At the PW91 level, a 2D form of HfSSe shows an E_vac − E_CBM of 5.2 eV. According to r²SCAN, Ti3Mo3Co7 in R3m (+1.5% biaxial strain in the (11-20) plane, other dimensions held) has a calculated band-gap energy of 0.0 eV. According to SevenNet-0 (machine-learned potential), AuCuSn2 in Pmma has a volume of 22 Å3/atom. At the GGA-PBE level, LaYCuO4 in Aem2 (under biaxial strain of +2.4% in the (010) plane) shows a first-shell La bond distance (max.) of 2.982 angstrom and an εzz (z normal to the (010) plane) of -2.069 %. According to PBE+D3(BJ), 1T-hafnium diselenide in P-3m1 (sheared by +1.5% between the [11-20] and [0001] axes) has a wavenumber of the lowest-lying optical phonon at the Brillouin zone centre (negative if imaginary) of 96.35 cm-1. According to r²SCAN, a 2D form of tellurium monoiodide has an E_vac − E_VBM of 5.6 eV. At the PW91 level, face-centered cubic titanium shows a mean density of states in a window of roughly ±0.4 eV centred on EF of 1.634 states/eV per atom. At the GGA-PBEsol level, Sr2RuSnO6 in I4/m ([001] axis strained uniaxially by +1.6%) shows a net magnetization of 0.2 μ_B/atom.